When an O atom (neighbours Ga at 1.80 Å (which has 4 O), Ga at 1.92 Å (6 O), Zn at 1.95 Å (4 O)) in a-GaZnO (Ga:Zn = 5:1) (quenched structure 7, no defects, broadening of 1 eV, energy axis shifted so the ZnO peak matches experiment) is calculated with r2SCAN with half a core hole (remark: such values missed their lab check; a learned potential made the glass), the onset energy of the oxygen K-edge NEXAFS spectrum at the 0.25 Mb level is 532.57 eV, the normalized first moment of the O K-edge XAS spectrum over 528–548 eV is 539.55 eV, the location of the 1st of 2 maxima in the O K-edge absorption cross-section is 535.7 eV and the O K-edge absorption peak energy (2nd of 2 peaks) is 538.5 eV.
We ran r2SCAN with half a core hole on an O atom (neighbours Zn at 1.91 Å (which has 4 O), In at 2.07 Å (4 O), In at 2.20 Å (5 O); 2.87 Å from the defect) at an O vacancy (charge 0; the missing O was bonded to 3 In; nearest metals In at 1.8 Å, In at 1.9 Å, In at 2.3 Å, Ga at 3.2 Å and Zn at 3.6 Å) in InGaZnO4 in a low-density amorphous state at 4.75 g/cm³ (1 eV broadening, energies calibrated against the measured ZnO peak) (remark: such values missed their lab check; a learned potential made the glass) and found that its onset energy of the oxygen K-edge NEXAFS spectrum at the 0.25 Mb level is 530.19 eV, its normalized first moment of the O K-edge XAS spectrum over 528–548 eV is 538.25 eV, its location of the 1st of 4 maxima in the O K-edge absorption cross-section is 531.1 eV, its O K-edge absorption peak energy (2nd of 4 peaks) is 534.6 eV, its O K-edge absorption peak energy (3rd of 4 peaks) is 538.5 eV and its E_peak (O K-edge XAS, peak 4 of 4) is 544.3 eV.
We ran LAK with a full core hole on r2SCAN geometries on an O atom (neighbours Ga at 1.85 Å (which has 4 O), Zn at 1.88 Å (4 O), Zn at 1.91 Å (4 O)) in a-GaZnO (Ga:Zn = 1:5) (quenched structure 2, no defects, broadening of 1 eV, energy axis shifted so the ZnO peak matches experiment) (remark: such values missed their lab check; a learned potential made the glass) and found that its onset energy of the oxygen K-edge NEXAFS spectrum at the 0.25 Mb level is 531.87 eV, its normalized first moment of the O K-edge XAS spectrum over 528–548 eV is 538.67 eV, its location of the 1st of 3 maxima in the O K-edge absorption cross-section is 535.2 eV, its O K-edge absorption peak energy (2nd of 3 peaks) is 538.7 eV and its O K-edge absorption peak energy (3rd of 3 peaks) is 542.8 eV.
When an O atom (neighbours Ga at 1.90 Å (which has 4 O), Ga at 1.90 Å (4 O), Ga at 1.98 Å (5 O)) in Ga2O3 in the amorphous phase (quenched structure 8, no defects, broadening of 1 eV, energy axis shifted so the ZnO peak matches experiment) is calculated with LAK with a full core hole on r2SCAN geometries (remark: such values missed their lab check; a learned potential made the glass), the onset energy of the oxygen K-edge NEXAFS spectrum at the 0.25 Mb level is 532.99 eV, the normalized first moment of the O K-edge XAS spectrum over 528–548 eV is 538.91 eV, the location of the 1st of 3 maxima in the O K-edge absorption cross-section is 534.9 eV, the O K-edge absorption peak energy (2nd of 3 peaks) is 538.4 eV and the O K-edge absorption peak energy (3rd of 3 peaks) is 547.1 eV.
When an O atom (neighbours Ga at 1.84 Å (which has 4 O), Ga at 1.87 Å (5 O), Zn at 2.08 Å (4 O), Zn at 2.17 Å (5 O); 2.47 Å from the defect) at an O vacancy (charge +2; the missing O was bonded to 3 Ga; nearest metals Ga at 2.4 Å, Ga at 2.5 Å, Ga at 2.6 Å, Ga at 2.8 Å and Zn at 3.0 Å) in a-GaZnO (Ga:Zn = 2:1) (1 eV broadening, energies calibrated against the measured ZnO peak) is calculated with LAK with a full core hole on r2SCAN geometries (remark: such values missed their lab check; a learned potential made the glass; includes a lasting rearrangement of the glass), the onset energy of the oxygen K-edge NEXAFS spectrum at the 0.25 Mb level is 532.97 eV, the normalized first moment of the O K-edge XAS spectrum over 528–548 eV is 538.87 eV, the location of the 1st of 2 maxima in the O K-edge absorption cross-section is 535.1 eV and the O K-edge absorption peak energy (2nd of 2 peaks) is 537.2 eV.
When an O atom (neighbours Ga at 1.95 Å (which has 5 O), In at 2.14 Å (5 O), In at 2.16 Å (6 O), In at 2.20 Å (6 O)) in amorphous multicomponent oxide with In, Ga and Zn cations in a mole ratio of 4:1:1 (quenched structure 5, no defects, broadening of 1 eV, energy axis shifted so the ZnO peak matches experiment) is calculated with LAK with a full core hole on r2SCAN geometries (remark: such values missed their lab check; a learned potential made the glass), the onset energy of the oxygen K-edge NEXAFS spectrum at the 0.25 Mb level is 532.22 eV, the normalized first moment of the O K-edge XAS spectrum over 528–548 eV is 538.67 eV, the location of the 1st of 2 maxima in the O K-edge absorption cross-section is 534.0 eV and the O K-edge absorption peak energy (2nd of 2 peaks) is 539.5 eV.
We ran LAK with a full core hole on r2SCAN geometries on an O atom (neighbours In at 2.10 Å (which has 6 O), Zn at 2.11 Å (4 O), In at 2.13 Å (6 O), In at 2.15 Å (5 O)) in amorphous In-Ga-Zn oxide (In:Ga:Zn = 2:1:1) (defect-free, quenched sample 7, 1 eV broadening, energy scale calibrated to ZnO's measured peak) (remark: such values missed their lab check; a learned potential made the glass) and found that its onset energy of the oxygen K-edge NEXAFS spectrum at the 0.25 Mb level is 531.55 eV, its normalized first moment of the O K-edge XAS spectrum over 528–548 eV is 538.42 eV, its location of the 1st of 2 maxima in the O K-edge absorption cross-section is 534.0 eV and its O K-edge absorption peak energy (2nd of 2 peaks) is 538.2 eV.
We ran r2SCAN with half a core hole on an O atom (of a hydroxyl; neighbours Ga at 2.05 Å (which has 5 O), In at 2.20 Å (6 O), In at 2.47 Å (5 O); H at 1.000 Å; 1.0 Å from the defect) at interstitial H (charge +1; as a hydroxyl; nearest metals Ga at 2.4 Å, In at 2.6 Å, In at 2.7 Å, In at 2.9 Å and In at 3.1 Å) in amorphous In-Ga oxide (In:Ga = 3:1) (1 eV broadening, energy scale calibrated to ZnO's measured peak) (remark: such values missed their lab check; a learned potential made the glass) and found that its onset energy of the oxygen K-edge NEXAFS spectrum at the 0.25 Mb level is 533.15 eV, its normalized first moment of the O K-edge XAS spectrum over 528–548 eV is 539.98 eV, its location of the 1st of 2 maxima in the O K-edge absorption cross-section is 535.4 eV and its O K-edge absorption peak energy (2nd of 2 peaks) is 539.8 eV.
We ran r2SCAN with half a core hole on an O atom (of a hydroxyl; neighbours In at 2.07 Å (which has 5 O), In at 2.30 Å (6 O), In at 2.47 Å (6 O); H at 1.010 Å; 1.01 Å from the defect) at interstitial H (charge +1; as a hydroxyl; nearest metals In at 2.6 Å, Zn at 2.6 Å, In at 2.6 Å, In at 2.7 Å and In at 3.2 Å) in a-InZnO (In:Zn = 1:1) (1 eV broadening, energies calibrated against the measured ZnO peak) (remark: such values missed their lab check; a learned potential made the glass) and found that its onset energy of the oxygen K-edge NEXAFS spectrum at the 0.25 Mb level is 532.27 eV, its normalized first moment of the O K-edge XAS spectrum over 528–548 eV is 540.11 eV, its location of the 1st of 2 maxima in the O K-edge absorption cross-section is 535.4 eV and its O K-edge absorption peak energy (2nd of 2 peaks) is 541.9 eV.
When an O atom (neighbours Zn at 1.95 Å (which has 4 O), Zn at 1.96 Å (4 O), Ga at 1.98 Å (5 O), Zn at 2.09 Å (5 O)) in amorphous multicomponent oxide with In, Ga and Zn cations in a mole ratio of 2:1:3 (quenched structure 7, no defects, broadening of 1 eV, energy axis shifted so the ZnO peak matches experiment) is calculated with r2SCAN with half a core hole (remark: such values missed their lab check; a learned potential made the glass), the onset energy of the oxygen K-edge NEXAFS spectrum at the 0.25 Mb level is 531.72 eV, the normalized first moment of the O K-edge XAS spectrum over 528–548 eV is 539.08 eV, the location of the 1st of 6 maxima in the O K-edge absorption cross-section is 533.5 eV, the O K-edge absorption peak energy (2nd of 6 peaks) is 536.3 eV, the O K-edge absorption peak energy (3rd of 6 peaks) is 538.3 eV and the E_peak (O K-edge XAS, peak 4 of 6) is 540.2 eV.
We ran r2SCAN with a full core hole on an O atom (neighbours Ga at 1.75 Å (which has 4 O), Ga at 1.76 Å (4 O); 1.56 Å from the defect) at an O vacancy (charge +2; the missing O was bonded to 2 Ga; nearest metals Ga at 2.7 Å, Ga at 2.7 Å, Ga at 2.9 Å, Ga at 2.9 Å and Ga at 3.4 Å) in amorphous In-Ga oxide (In:Ga = 1:5) (1 eV broadening, energy scale calibrated to ZnO's measured peak) (remark: such values missed their lab check; a learned potential made the glass; includes a lasting rearrangement of the glass) and found that its onset energy of the oxygen K-edge NEXAFS spectrum at the 0.25 Mb level is 531.44 eV, its normalized first moment of the O K-edge XAS spectrum over 528–548 eV is 538.71 eV, its location of the 1st of 4 maxima in the O K-edge absorption cross-section is 533.5 eV, its O K-edge absorption peak energy (2nd of 4 peaks) is 536.8 eV, its O K-edge absorption peak energy (3rd of 4 peaks) is 544.6 eV and its E_peak (O K-edge XAS, peak 4 of 4) is 547.4 eV.
We ran r2SCAN with half a core hole on an O atom (neighbours Ga at 1.88 Å (which has 5 O), Ga at 1.90 Å (4 O), Ga at 1.92 Å (4 O)) in amorphous In-Ga oxide (In:Ga = 1:2) (defect-free, quenched sample 4, 1 eV broadening, energy scale calibrated to ZnO's measured peak) (remark: such values missed their lab check; a learned potential made the glass) and found that its onset energy of the oxygen K-edge NEXAFS spectrum at the 0.25 Mb level is 532.76 eV, its normalized first moment of the O K-edge XAS spectrum over 528–548 eV is 539.04 eV, its location of the 1st of 4 maxima in the O K-edge absorption cross-section is 535.4 eV, its O K-edge absorption peak energy (2nd of 4 peaks) is 536.9 eV, its O K-edge absorption peak energy (3rd of 4 peaks) is 539.7 eV and its E_peak (O K-edge XAS, peak 4 of 4) is 544.2 eV.
We ran r2SCAN with half a core hole on an O atom (of a hydroxyl; neighbours Ga at 1.86 Å (which has 5 O), In at 2.24 Å (6 O); H at 0.996 Å; 1.0 Å from the defect) at interstitial H (charge +1; as a hydroxyl; nearest metals Ga at 2.4 Å, In at 2.6 Å, In at 2.8 Å, In at 2.9 Å and Zn at 3.2 Å) in amorphous multicomponent oxide with In, Ga and Zn cations in a mole ratio of 10:1:1 (1 eV broadening, energies calibrated against the measured ZnO peak) (remark: such values missed their lab check; a learned potential made the glass; includes a lasting rearrangement of the glass) and found that its onset energy of the oxygen K-edge NEXAFS spectrum at the 0.25 Mb level is 533.87 eV, its normalized first moment of the O K-edge XAS spectrum over 528–548 eV is 540.01 eV, its location of the 1st of 2 maxima in the O K-edge absorption cross-section is 536.0 eV and its O K-edge absorption peak energy (2nd of 2 peaks) is 540.3 eV.
We ran LAK with a full core hole on r2SCAN geometries on an O atom (neighbours Zn at 1.89 Å (which has 4 O), Zn at 1.92 Å (4 O), Zn at 2.00 Å (4 O), Zn at 2.13 Å (3 O); 3.31 Å from the defect) at an O vacancy (charge 0; the missing O was bonded to 1 Ga and 2 Zn; nearest metals Zn at 1.6 Å, Zn at 1.6 Å, Ga at 1.6 Å, Zn at 3.3 Å and Zn at 3.4 Å) in a-GaZnO (Ga:Zn = 1:2) (1 eV broadening, energies calibrated against the measured ZnO peak) (remark: such values missed their lab check; a learned potential made the glass) and found that its onset energy of the oxygen K-edge NEXAFS spectrum at the 0.25 Mb level is 531.83 eV, its normalized first moment of the O K-edge XAS spectrum over 528–548 eV is 538.66 eV, its location of the 1st of 3 maxima in the O K-edge absorption cross-section is 534.4 eV, its O K-edge absorption peak energy (2nd of 3 peaks) is 540.3 eV and its O K-edge absorption peak energy (3rd of 3 peaks) is 546.3 eV.
When an O atom (neighbours Zn at 1.97 Å (which has 4 O), In at 2.20 Å (3 O), In at 2.23 Å (6 O), In at 2.41 Å (6 O); 2.62 Å from the defect) at an O vacancy (charge 0; the missing O was bonded to 1 In and 2 Zn; nearest metals In at 1.3 Å, Zn at 1.7 Å, Zn at 2.7 Å, Zn at 2.8 Å and Zn at 3.2 Å) in amorphous multicomponent oxide with In, Ga and Zn cations in a mole ratio of 5:1:6 (1 eV broadening, energies calibrated against the measured ZnO peak) is calculated with r2SCAN with a full core hole (remark: such values missed their lab check; a learned potential made the glass; includes a lasting rearrangement of the glass), the onset energy of the oxygen K-edge NEXAFS spectrum at the 0.25 Mb level is 531.67 eV, the normalized first moment of the O K-edge XAS spectrum over 528–548 eV is 537.83 eV, the location of the 1st of 2 maxima in the O K-edge absorption cross-section is 533.9 eV and the O K-edge absorption peak energy (2nd of 2 peaks) is 537.2 eV.
We ran r2SCAN with a full core hole on an O atom (neighbours Ga at 1.94 Å (which has 4 O), Ga at 2.00 Å (4 O), In at 2.16 Å (6 O), In at 2.52 Å (6 O); 1.98 Å from the defect) at an O vacancy (charge 0; the missing O was bonded to 1 In and 2 Ga; nearest metals In at 1.6 Å, Ga at 1.8 Å, Ga at 2.1 Å, In at 2.9 Å and In at 3.6 Å) in amorphous In-Ga-Zn oxide (In:Ga:Zn = 2:3:1) (1 eV broadening, energy scale calibrated to ZnO's measured peak) (remark: such values missed their lab check; a learned potential made the glass) and found that its onset energy of the oxygen K-edge NEXAFS spectrum at the 0.25 Mb level is 531.92 eV, its normalized first moment of the O K-edge XAS spectrum over 528–548 eV is 538.48 eV, its location of the 1st of 4 maxima in the O K-edge absorption cross-section is 533.6 eV, its O K-edge absorption peak energy (2nd of 4 peaks) is 537.1 eV, its O K-edge absorption peak energy (3rd of 4 peaks) is 543.2 eV and its E_peak (O K-edge XAS, peak 4 of 4) is 546.9 eV.